W2Mo2S5Te3 (Pm, no. 6), neutral W-on-Mo antisite (next to 4 S and 2 Te), 24-atom cell, from the pure elements; rev-vdW-DF2 (remark: doubtful: it includes the strain energy of another functional's geometry); formation enthalpy 0.3 eV
Ru2IrCuAl4 (P4/mmm, no. 123), neutral Ir-on-Ru antisite (site 1 of 2), 32-atom cell; HSE06; density of states N(E) averaged over approximately EF ± 0.4 eV 0.183 states/eV per atom
Nb4VIr5 (P4/mmm, no. 123), (110) surface, 8.0 Å film; HSE06; vacuum work function 4.6 eV
HgZnS2 (Pmn21, no. 31); r²SCAN+D3(BJ)+SOC (remark: doubtful: it includes the strain energy of another functional's geometry); formation enthalpy -0.6 eV/atom
Sn3Ge2Se10 (C2/m, no. 12), nanosheet, 1 layer; r²SCAN+D3(BJ); electron affinity χ 5.6 eV
Au7Ag2In2 (C2/m); HISS; density of states N(E) averaged over approximately EF ± 0.4 eV 0.259 states/eV per atom
Mg3BN3 (P63/mmc, no. 194), Pd-on-B substitution, 1 in 8; r2SCAN; computed largest energy gap near the Fermi level 1.136 eV; computed energy of the lowest unoccupied state relative to the highest occupied state 0.000 eV
Pd5Al3 (P63/mcm, no. 193), neutral Al vacancy, 32-atom cell, Al-rich; rSCAN (remark: doubtful: it includes the strain energy of another functional's geometry); formation enthalpy 2.7 eV
RbScSe2O6 (P63mc, no. 186), F-on-O substitution (4-fold site), 1 in 24; PBEsol; total spin moment per cell 1 μ_B; maximum local spin moment 0.189 μ_B
ScTa2Ga4 (I4/mmm, no. 139); MACE-MPA-0 (machine-learned potential); polycrystalline shear modulus in the Voigt-Reuss-Hill approximation 60.13 GPa; VRH Young's modulus 155.2 GPa; elastic constant C11 186.4 GPa; elastic constant C12 106.2 GPa; elastic constant C13 76.56 GPa; elastic constant C33 219.6 GPa
RhTe6I3 (R-3c, no. 167), Ir-on-Rh substitution, 1 in 4; rev-vdW-DF2; energy of substitution 0.4 eV
V3PdCu (I4mm), (110) surface, 4.2 Å film; r2SCAN; average nearest-neighbor distance 2.395 Å; film thickness measured between the outermost atomic centers 2.075 Å; closest atom–atom distance 2.309 Å
Hf4GaAlN2 (P-6m2, no. 187); r2SCAN; density of states N(E) averaged over approximately EF ± 0.4 eV 0.311 states/eV per atom
Sr2SnO4 (P42/ncm), Re substituting for Sr, 1 in 8; PBEsol (remark: doubtful: the moment doesn't fit the electron count, so bands are partly filled on this k-mesh); total spin moment per cell 1.125 μ_B; maximum local spin moment 0.832 μ_B
ZrRu2Si2, (100) film, about 8 Å thick (on the ordered crystal's own axes), with Co for the outermost Ru; r2SCAN; vacuum work function 4.6 eV
Cd5STe4 (Cm), (010) surface, 6.8 Å film; HSE06; computed minimum direct band gap 2.288 eV
Fe2CoNi3 (P-3m1), (10-10) surface, 6.4 Å film; MACE-MPA-0 (machine-learned potential); specific surface energy 2.4 J/m2
AsSe2 (C2), sheet, 1 layer; LDA; reciprocal of the direction-averaged inverse hole effective mass 0.440 mₑ
MnAu2Al (P63/mmc, no. 194), neutral O interstitial, 32-atom cell; r2SCAN; density of states N(E) averaged over approximately EF ± 0.4 eV 0.263 states/eV per atom; spin polarisation near the Fermi level 4.91 %; maximum local spin moment 4.406 μ_B
monoclinic Gd2O3 (C2/m, no. 12), Ce-on-Gd substitution (site 2 of 3), 1 in 12; PET-OMat-S (machine-learned potential); energy of substitution 0.3 eV
NaCl-type PuSb; optB88-vdW; density of states N(E) averaged over approximately EF ± 0.4 eV 3.090 states/eV per atom; spin polarisation near the Fermi level 95.10 %; maximum local spin moment 5.010 μ_B [lab value: ordered moment = 0.75 μB (NaCl type, for Pu, ferromagnetic phase)]
Sr3Ag2Ga7 (C2/m, no. 12), neutral Ag-on-Ga antisite (site 1 of 3), 36-atom cell; AM05; density of states N(E) averaged over approximately EF ± 0.4 eV 0.404 states/eV per atom
Y2IrAl3 (P63/mmc, no. 194), Sc-on-Y substitution, 1 in 12; LDA; density of states N(E) averaged over approximately EF ± 0.4 eV 0.631 states/eV per atom
YTlGeBr6, (11-20) film, about 14 Å thick (on the ordered crystal's own axes), with I for the outermost Br; HSE06; computed energy band gap 3.9 eV
argyrodite Li6PO5Br, neutral Li self-interstitial, 52-atom cell; r2SCAN (remark: doubtful); total spin moment per cell 0.357 μ_B; maximum local spin moment 0.005 μ_B
TaV2Co5 (I4/mmm), (100) surface, 5.4 Å film; PBEsol; vacuum work function 4.6 eV
VCu7Ru (Imm2); MACE-MPA-0 (machine-learned potential); formation enthalpy 0.1 eV/atom
SrRh2As2 (I4/mmm, no. 139), (101) surface, 7.6 Å film; HISS; vacuum work function 4.2 eV
SnPb5S3Se3 (Cm, no. 8); LDA (remark: doubtful: it includes the strain energy of another functional's geometry); formation enthalpy -0.5 eV/atom
Fe2PdAl2B2 (Cmmm), (100) surface, 4.3 Å film; r2SCAN; net spin moment 0.7 Bohr magnetons per atom
Si8Ge5Sn3 (P3m1, no. 156), neutral Si-on-Ge antisite (site 5 of 5), 64-atom cell, from the pure elements; rev-vdW-DF2 (remark: doubtful: it includes the strain energy of another functional's geometry); formation enthalpy 0.0 eV
SnZnO2 (Pm, no. 6), neutral Sn-on-Zn antisite (site 1 of 2), 32-atom cell; HSE06; computed largest energy gap near the Fermi level 1.239 eV; computed energy of the lowest unoccupied state relative to the highest occupied state 1.239 eV